Computed values

- KTi2TaS6 [P-31m]: r2SCAN+rVV10 net magnetization 0.00 μ_B/atom
- K2NaBP2 [R-3m]: r2SCAN+rVV10 formation enthalpy -0.45 eV/atom